AlAuZr (space group P6_3/mmc) ([11-20] axis strained uniaxially by -1.5%) was studied in PBEsol, where its computed energy band gap equals 0.00 eV.
Within r2SCAN, ScPdAg (space group Cmcm) (+1.5% shear strain between [010] and [100]) is found to have a computed energy band gap of 0.00 eV.
Within HSE06, Al3CuPtRu (space group Amm2) is found to have a computed energy band gap of 0.00 eV.
Within DD-r2SCANH, SnMg2S3O (space group Cm) (shear strain of +1.8% between the [001] and [010] directions) is found to have a computed energy band gap of 1.98 eV.
Within HSE06, double perovskite NbScBa2O6 (space group Fm-3m) is found to have a computed energy band gap of 4.28 eV.
TaAlSe4 (space group P2/c) was studied in HSE06, where its computed energy band gap equals 0.00 eV.
Al3CuSc3Si2 (space group P-62m) was studied in LDA (VWN), where its computed energy band gap equals 0.00 eV.
Ba2Sr2Ti2Te7Se (space group P1) was studied in r2SCANh, where its computed energy band gap equals 1.74 eV.
Within LDA (VWN), ZnCu6Pt (space group P4/mmm) is found to have a computed energy band gap of 0.00 eV.
Within AM05, CuAgCa (space group P4/nmm) is found to have a computed energy band gap of 0.00 eV.
Within PBEsol, Y2Se2Te (space group P-3m1) is found to have a computed energy band gap of 1.12 eV.
ZnV3 (space group P4/mmm) (in the V3Al lattice) was studied in LDA, where its computed energy band gap equals 0.00 eV.
InCuSiTe4 (space group I-4) was studied in B3LYP, where its computed energy band gap equals 2.00 eV.
Within HISS+SOC, GaAlTa8Ge2 (space group P422) (+2.4% biaxial strain in (001), no Poisson relaxation) is found to have a computed energy band gap of 0.00 eV.
Ti5NbC3N3 (space group P4mm) was studied in HSE06, where its computed energy band gap equals 0.00 eV.
RuTi2 (space group P4/mmm) was studied in HSE12, where its computed energy band gap equals 0.00 eV.
Within HSE06, Al2Cd3ZnSrBaSi2 (space group P1) is found to have a computed energy band gap of 0.00 eV.
In2AuCu5 (space group I4/mmm) was studied in HSE06, where its computed energy band gap equals 0.00 eV.
Within HSE06, NiPd4 (space group I4/mmm) (+2% [110] uniaxial strain, lateral dimensions fixed) is found to have a computed energy band gap of 0.00 eV.
HfPbSe3Te (space group P3m1) (+2.4% biaxial strain in the (0001) plane) was studied in SCAN+rVV10, where its computed energy band gap equals 0.00 eV.
Within HISS, Al2Ga3P2Sb3 (space group R3m) (shear strain of +2.25% between the [11-20] and [1-100] directions) is found to have a computed energy band gap of 0.85 eV.
Within r2SCAN, Mn2ScSi2 (space group I4/mmm) is found to have a computed energy band gap of 0.00 eV.
Within HSE06, NbTaW2C4 (space group Pmmm) (in the Ti2TaNbC4 lattice) is found to have a computed energy band gap of 0.00 eV.
ordered In0.5Al0.5Sb (space group R3m) was studied in HSE06, where its computed energy band gap equals 1.07 eV.